At the HISS level, a Ga dangling bond (backed by three N) with added NH2 near the interface of Si3N4 on the polar faces of GaN (0.6 Å into the GaN from interface 1, the Ga face, (0001), of GaN against Si3N4) (remark: one site in one model; the site was built around H, so may be tight; a lower structure may be missing; the passivant also bonds to other atoms; its depth differs with its charge; not checked against measurements) shows a binding energy (positive if bound) relative to a free NH2 radical (charge 0 before and after) of 4.73 eV, a binding energy (positive if bound) relative to a free NH2 radical (Fermi level at the VBM of GaN) of 1.61 eV and a binding energy (positive if bound) relative to a free NH2 radical (Fermi level at mid-gap of GaN) of 3.63 eV. According to HSE06, a Ga dangling bond (backed by three N) with added NH2 near the interface of SiO2 on the polar faces of Al0.25Ga0.75N (0.6 Å into the Al0.25Ga0.75N from interface 1, the metal face, (0001), of Al0.25Ga0.75N against SiO2) (remark: one site in one model; the site was built around H, so may be tight; a lower structure may be missing; the passivant also bonds to other atoms; its depth differs with its charge; not checked against measurements) has a binding energy (positive if bound) relative to a free NH2 radical (charge 0 before and after) of 3.85 eV, a binding energy (positive if bound) relative to a free NH2 radical (Fermi level at the VBM of Al0.25Ga0.75N) of 2.07 eV, a binding energy (positive if bound) relative to a free NH2 radical (Fermi level at mid-gap of Al0.25Ga0.75N) of 2.63 eV and a binding energy (positive if bound) relative to a free NH2 radical (Fermi level at the CBM of Al0.25Ga0.75N) of 3.85 eV.